Task: estimate the r²SCAN result for Al3NPAs in P3m1 (at 16 GPa).
Answer: volume change -11.81 %

Task: estimate the r2SCAN+D3(BJ) result for trigonal Ga3InTe2S2 in P3m1 (at a pressure of 3 GPa).
Answer: volume change -7.656 %

Q: What does rVV10 give for tetragonal MoSbBi in I4/mmm (at a pressure of 1 GPa)?
A: The volume change is -2.035 %.

Task: estimate the r²SCAN result for rhombohedral AuLaO2 in R-3m (at a pressure of 12 GPa).
Answer: volume change -8.964 %

Task: estimate the r²SCAN result for trigonal Zn2MgO3 in P3m1 (at a pressure of 10 GPa).
Answer: volume change -5.930 %

Q: What does HSE give for trigonal InBNP in P3m1 (at a pressure of 7.5 GPa)?
A: The volume change is -4.669 %.

Q: What does r²SCAN give for tetragonal AlB3N4 in P-4m2 (at a pressure of 3 GPa)?
A: The volume change is -0.894 %.

Q: What does HSE06+D3 give for cubic GeF4 in I-43m (at a pressure of 4 GPa) (remark: doubtful: two programs disagree under rVV10)?
A: The volume change is -20.10 %.

Task: estimate the HSE06+D3 result for rhombohedral MgCaAsCl in R-3m (at a pressure of 1.5 GPa).
Answer: volume change -5.200 %

Task: estimate the r²SCAN result for rhombohedral Tl4CdP4S in R3m (at a pressure of 1.5 GPa).
Answer: volume change -2.531 %

Q: What does r²SCAN give for VRu2Zn in P4/mmm (at 12 GPa)?
A: The volume change is -4.440 %.

Q: What does r²SCAN give for MoRu2Ni in P-6m2 (at 4.5 GPa)?
A: The volume change is -1.562 %.

Task: estimate the r2SCAN+D3(BJ) result for 2H-WSe2 (at a pressure of 4.5 GPa).
Answer: volume change -7.035 %

Task: estimate the r²SCAN result for tetragonal CuYOSe in P4/nmm (at a pressure of 7.5 GPa).
Answer: volume change -6.981 %

Task: estimate the r²SCAN result for hexagonal InLaO3 in P6_3/mmc (at a pressure of 8 GPa).
Answer: volume change -4.954 %

Q: What does r²SCAN give for In3Ga5P2As6 in R3m (at 2 GPa)?
A: The volume change is -2.739 %.

Task: estimate the r²SCAN result for tetragonal AlBN2 in P-4m2 (at a pressure of 10 GPa).
Answer: volume change -3.349 %

Task: estimate the r²SCAN result for tetragonal Ni2PdVGe2 in P4mm (at a pressure of 15 GPa).
Answer: volume change -6.863 %

Q: What does r²SCAN give for tetragonal TiBaN2 in I-42d (at a pressure of 5 GPa)?
A: The volume change is -4.601 %.

Q: What does GGA-PBEsol give for orthorhombic Ti2Ba3O7 in Fmm2 (at a pressure of 2.5 GPa)?
A: The volume change is -2.114 %.

Q: What does r²SCAN give for α-BeO (at a pressure of 6 GPa)?
A: The volume change is -2.554 %.